When monoclinic ordered In$_{2}$Se$_{2.5}$S$_{0.5}$(100) surface (C2/m, #12) is calculated with r2SCAN+rVV10, the valence band maximum below the vacuum level is 5.29 eV.
When hexagonal Sc$_{2}$CS(10$\bar{1}$0) surface (P6$_{3}$/mmc, #194) is calculated with DFT (r2SCAN), the valence band maximum below the vacuum level is 4.52 eV.
When trigonal barium hexathiohypodiphosphate(0001) surface (P$\bar{3}$m1, #164) is calculated with r2SCAN+rVV10, the valence band maximum below the vacuum level is 5.54 eV.
When tetragonal Sr$_{11}$P$_{6}$O$_{2}$(001) surface (P$\bar{4}$m2, #115) is calculated with DFT (r2SCAN), the valence band maximum below the vacuum level is 2.99 eV.
When monoclinic KTlGa$_{2}$S$_{4}$(001) surface (C2/c, #15) is calculated with r2SCAN+rVV10, the valence band maximum below the vacuum level is 5.84 eV.
When monoclinic La$_{2}$TiVO$_{6}$(112) surface (P2$_{1}$/c, #14) is calculated with DFT (r2SCAN), the valence band maximum below the vacuum level is 3.17 eV.
When the (001) surface of Li2W2O7 (P-1) is calculated with DFT (r2SCAN), the valence band maximum below the vacuum level is 8.54 eV.
We ran DFT-PBEsol on triclinic Li$_{3}$MgTaO$_{5}$(11$\bar{1}$) surface (P$\bar{1}$, #2) and found that its valence band maximum below the vacuum level is 5.73 eV.
We ran DFT (r2SCAN) on orthorhombic SrGa$_{2}$SeS$_{3}$(211) surface (Fddd, #70) and found that its valence band maximum below the vacuum level is 5.59 eV.
We ran r2SCAN+D4 on triclinic Nb$_{3}$Te$_{2}$Br$_{4}$(001) surface (P$\bar{1}$, #2) and found that its valence band maximum below the vacuum level is 4.80 eV.
When monoclinic aluminium arsenate(010) surface (P2/c, #13) is calculated with r2SCAN+rVV10, the valence band maximum below the vacuum level is 8.63 eV.
We ran r2SCAN+rVV10 on the (110) surface of chalcopyrite CuGaSe2 (I-42d) and found that its valence band maximum below the vacuum level is 5.30 eV.
When orthorhombic CsLa$_{3}$SnTe$_{3}$(010) surface (Pmmn, #59) is calculated with r2SCAN+rVV10, the valence band maximum below the vacuum level is 0.94 eV.
When monoclinic Ca$_{7}$Sc$_{2}$O$_{10}$(11$\bar{2}$) surface (C2/m, #12) is calculated with DFT (r2SCAN), the valence band maximum below the vacuum level is 4.50 eV.
We ran DFT (r2SCAN) on orthorhombic thorium pyrophosphate(010) surface (Cmcm, #63) and found that its valence band maximum below the vacuum level is 7.85 eV.
We ran r2SCAN+rVV10 on orthorhombic Gd$_{3}$NSe$_{3}$(100) surface (Pnma, #62) and found that its valence band maximum below the vacuum level is 5.19 eV.
When the (010) surface of K2ZnSe2 (Ibam) is calculated with DFT (r2SCAN), the valence band maximum below the vacuum level is 3.97 eV.
When tetragonal Na$_{2}$PdSnSe$_{4}$(100) surface (I4/mcm, #140) is calculated with DFT (r2SCAN), the valence band maximum below the vacuum level is 5.85 eV.
When tetragonal ordered CdIn$_{1.2}$Al$_{0.8}$S$_{4}$(100) surface (I$\bar{4}$, #82) is calculated with r2SCAN+rVV10, the valence band maximum below the vacuum level is 6.33 eV.
When monoclinic PtSbI(001) surface (P2$_{1}$/m, #11) is calculated with r2SCAN+rVV10, the valence band maximum below the vacuum level is 5.04 eV.
We ran DFT (r2SCAN) on rhombohedral RbBiO$_{3}$(0001) surface (R$\bar{3}$, #148) and found that its valence band maximum below the vacuum level is 4.33 eV.
When the (20-1) surface of CaBiZnVO6 (P21/m) is calculated with DFT (r2SCAN), the valence band maximum below the vacuum level is 6.07 eV.
We ran DFT (r2SCAN) on the (11-22) surface of BaSi4O9 (P-6c2) and found that its valence band maximum below the vacuum level is 6.70 eV.
When monoclinic ordered W$_{0.5}$Mo$_{0.5}$O$_{3}$(001) surface (P2$_{1}$/c, #14) is calculated with r2SCAN+U, the valence band maximum below the vacuum level is 8.06 eV.